Computed values

Calculations on MnFe2Ir5 (Pbam, No. 55) with DFT-r2SCAN yield a D(EF) with spin-orbit interaction of 0.70 per eV per atom and a cohesive energy with SOC of 5.73 eV atom⁻¹.

With DFT-r2SCAN, we obtain for MnPd4Au3 (I4/mmm, No. 139) a D(EF) with spin-orbit interaction of 0.38 per eV per atom.

With DFT-r2SCAN, we obtain for Ti2Co3Sn2 (R3m) a D(EF) with spin-orbit interaction of 0.67 per eV per atom.

With DFT-r2SCAN, we obtain for GdUIr2 (P21/m, No. 11) a D(EF) with spin-orbit interaction of 0.82 per eV per atom.